Bi3 In3 Se5 Te1 [Cm] was studied in r²SCAN, where its longitudinal sound speed in the polycrystalline material equals 2.324 km s⁻¹, its v_t (polycrystal) equals 1.195 km s⁻¹ and its Θ_D (elastic) equals 126.5 K.

Nb1 O8 Ti2 V1 [Imm2] was studied in GGA-PBEsol, where its longitudinal sound speed in the polycrystalline material equals 8.668 km s⁻¹, its v_t (polycrystal) equals 4.645 km s⁻¹ and its Θ_D (elastic) equals 704.1 K.

Within GGA-PBEsol, Fe3 In1 Pb2 [Cmmm] is found to have a longitudinal sound speed in the polycrystalline material of 3.844 km s⁻¹, a v_t (polycrystal) of 2.143 km s⁻¹ and a Θ_D (elastic) of 268.6 K.

Within GGA-PBEsol, Al1 As5 B1 Ga3 [Imm2] is found to have a longitudinal sound speed in the polycrystalline material of 5.353 km s⁻¹, a v_t (polycrystal) of 3.105 km s⁻¹ and a Θ_D (elastic) of 373.5 K.

Within GGA-PBEsol, Co3 Ni6 Pd1 [P21/m] is found to have a longitudinal sound speed in the polycrystalline material of 6.178 km s⁻¹, a v_t (polycrystal) of 3.307 km s⁻¹ and a Θ_D (elastic) of 496.6 K.

Within GGA-PBEsol, Pt6Al7InSi [P1] is found to have a longitudinal sound speed in the polycrystalline material of 5.052 km s⁻¹, a v_t (polycrystal) of 2.680 km s⁻¹ and a Θ_D (elastic) of 352.4 K.

Within PET-OMat-S (machine-learned potential), In1 Pt1 Zr1 [F-43m] is found to have a longitudinal sound speed in the polycrystalline material of 3.833 km s⁻¹, a v_t (polycrystal) of 1.542 km s⁻¹ and a Θ_D (elastic) of 184.7 K.

Within GGA-PBEsol, Co3NiB4 [Pm] is found to have a longitudinal sound speed in the polycrystalline material of 8.182 km s⁻¹, a v_t (polycrystal) of 4.349 km s⁻¹ and a Θ_D (elastic) of 735.6 K.